Computed values

According to HSE06, Cd substituting for Ga (site 2 of 2) in Ga<sub>2</sub>AlB<sub>2</sub>P<sub>5</sub> (Cm, #8) (1 out of 10) has a calculated widest DOS gap near the Fermi level E<sub>F</sub> of 1.163 eV and a calculated gap between the highest occupied and lowest unoccupied levels of 0.000 eV. According to r2SCAN, a neutral O vacancy in InPO4 (I41/amd) (36-atom cell) has a calculated widest DOS gap near the Fermi level E<sub>F</sub> of 2.823 eV and a calculated gap between the highest occupied and lowest unoccupied levels of 2.823 eV. In experiments on undoped InPO4 (orthorhombic, Cmcm), the band gap is 4.5 eV. According to MS2, ordered PbS<sub>0.625</sub>Se<sub>0.375</sub> (Pmm2, #25) has a calculated widest DOS gap near the Fermi level E<sub>F</sub> of 0.463 eV and a calculated gap between the highest occupied and lowest unoccupied levels of 0.463 eV. According to r2SCAN+D3(BJ)-ATM, Cl substituting for S (site 7 of 7) in Sn2Pt2S7Se (Pm) (1 in 14) has a calculated widest DOS gap near the Fermi level E<sub>F</sub> of 0.504 eV and a calculated gap between the highest occupied and lowest unoccupied levels of 0.504 eV. According to HSE06, Re substituting for vanadium in CaV<sub>2</sub>O<sub>6</sub> (calcium metavanadate) (C2/m, #12) (x_Re = 25%) has a calculated widest DOS gap near the Fermi level E<sub>F</sub> of 1.908 eV, a cell spin magnetic moment of 2 μB and a maximum local spin moment of 0.510 μB. At the HSE06 level, HfTi<sub>2</sub>SiO<sub>8</sub> (Cmm2, #35) shows a calculated widest DOS gap near the Fermi level E<sub>F</sub> of 3.410 eV and a calculated gap between the highest occupied and lowest unoccupied levels of 3.410 eV. At the evGW@r2SCAN level, Na<sub>2</sub>AgTlF<sub>6</sub> (R3, #146) shows a calculated widest DOS gap near the Fermi level E<sub>F</sub> of 5.553 eV and a calculated gap between the highest occupied and lowest unoccupied levels of 5.553 eV. According to PBEsol, I substituting for S (site 2 of 3) in Cu<sub>3</sub>PS<sub>4</sub> (copper thiophosphate) (Pmn2<sub>1</sub>, #31) (x_I = 6.25%) (remark: doubtful: the moment doesn't fit the electron count, so bands are partly filled on this k-mesh) has a calculated widest DOS gap near the Fermi level E<sub>F</sub> of 0.295 eV and a calculated gap between the highest occupied and lowest unoccupied levels of 0.000 eV. At the HSE06 level, Zn substituting for Ga in In2GaP3 (P21) (1 in 4) shows a calculated widest DOS gap near the Fermi level E<sub>F</sub> of 1.573 eV and a calculated gap between the highest occupied and lowest unoccupied levels of 0.000 eV. At the HSE06 level, Rb substituting for K in KHO (P2<sub>1</sub>/c, #14) (1 out of 24) (remark: doubtful: the cells may differ in a second way, such as a distortion that only some of them made, so their differences needn't come from the stated change) shows a calculated widest DOS gap near the Fermi level E<sub>F</sub> of 5.412 eV and a calculated gap between the highest occupied and lowest unoccupied levels of 5.412 eV. According to PBEsol, neutral antisite P on the Al sublattice in ordered Ga<sub>0.6</sub>Al<sub>0.4</sub>P<sub>0.6</sub>Sb<sub>0.4</sub> (Cm, #8) (supercell of 30 atoms) has a calculated widest DOS gap near the Fermi level E<sub>F</sub> of 0.223 eV and a calculated gap between the highest occupied and lowest unoccupied levels of 0.223 eV. At the PBEsol level, Sb substituting for As (6-fold site) in BaAs<sub>2</sub>O<sub>6</sub> (C2/c, #15) (1 out of 8) shows a calculated widest DOS gap near the Fermi level E<sub>F</sub> of 3.005 eV and a calculated gap between the highest occupied and lowest unoccupied levels of 3.005 eV.